Simulation summary

| crystal | symmetry | case | method | remark | electron work function [eV] |
|---|---|---|---|---|---|
| Ni₂CuIn₂ | No. 156 | (112̄0) slab, 4.2 Å thick | PBEsol | - | 4.42 |
| Mg₄Cu₂Zn | No. 166 | (0001) slab, 21.1 Å thick | HSEsol | - | 3.33 |
| ordered Pt₂Ge₀.₂Si₀.₈ | No. 12 | (1 0 0) slab, 10.2 Å thick | r²SCAN+SOC | - | 5.34 |
| Sc₄CoNi₃ | No. 123 | (1 1 0) slab, 4.4 Å thick | PBEsol | - | 3.34 |
| Fe₃N₂ | No. 62 | (0 0 1) slab, 5.5 Å thick | r2SCAN | - | 4.51 |
| HfFeGe | No. 139 | (1 0 0) slab, 5.6 Å thick | PBEsol | - | 4.37 |
| Cu3Au-type MnNi₃ | - | (3 1 1) slab, 5.3 Å thick | vdW-DF | - | 3.99 |
| Mg₅Au₄Ge | No. 123 | (1 1 0) slab, 9.2 Å thick | r2SCAN | - | 3.98 |
| BaRhIrSn2 | P4/nmm | (100) surface, 9.2 Å film | LDA | - | 3.85 |
| IrRhZn₄Si₂ | No. 187 | (112̄0) slab, 8.1 Å thick | HSE06 | doubtful: the cells may differ in a second way, such as a distortion that only some of them made, so their differences needn't come from the stated change | 4.89 |
| NbVC | No. 12 | (0 1 0) slab, 4.5 Å thick | r²SCAN+D3(BJ)-ATM | - | 3.52 |
| Au2AgZn4 | R-3m | (10-11) surface, 11.1 Å film | r²SCAN+SOC | - | 4.13 |